First-principles data

chlorinated monoclinic HfO2(-111), with 9.2 Cl per nm², reaction Hf* + 4 Cl* + 3 HCOOH(g) → Hf vacancy + HfCl(HCOO)3(g) + 3 HCl(g) at a top Hf atom (originally bonded to 4 O and 3 Cl), 1.31 nm² cell by HSE06-D3(BJ)//r²SCAN+rVV10 (remark: r2SCAN+rVV10 missed its lab check on which materials etch; includes the strain of a crowded layer; may include a rearrangement of the surface) → energy of the overall reaction per atom removed 2.03 eV
Al(N(CH3)2)Br2/Al3Ti(110) (Al-terminated) by optB88-vdW//rev-vdW-DF2 (remark: the same calculation in rev-vdW-DF2 missed its lab check) → E_ads (negative if bound) -2.57 eV, reaction energy of formation from solid aluminum and the gases HBr, CH4, NH3 and H2 -3.38 eV